r2SCAN on HSE06 geometries gives gold on a lattice site (Au_C) in carbon (C) (space group Fd-3m) (charge -1, spin 1, about C3v symmetry, nucleus: C with 4 C at 1.47 to 1.56 Å, 2.66 Å from the atom with the most spin, mean of 3 alike) (remark: in a test radical the isotropic part was over 25% off the all-electron value) a ¹³C Fermi contact term a of -8.19 MHz and a dipolar part of the ¹³C hyperfine interaction, (A∥ − A_iso)/2 of 0.37 MHz.
DD-PBE0 on HSE06 geometries gives antisite carbon on the silicon sublattice adjacent to fluorine on the carbon site (C_Si–F_C) in 4H-silicon carbide (space group P63mc) (4H polytype, charge +2, spin 1/2, on the hexagonal site of Si and the quasi-cubic site of C, about Cs symmetry, nucleus: C with 3 C at 1.56 to 1.57 Å, part of the defect and with the most spin) a ¹³C Fermi contact term a of 85.8 MHz, a dipolar part of the ¹³C hyperfine interaction, (A∥ − A_iso)/2 of 54.6 MHz and a spin density integrated over the atom's Voronoi cell of 0.516 electrons.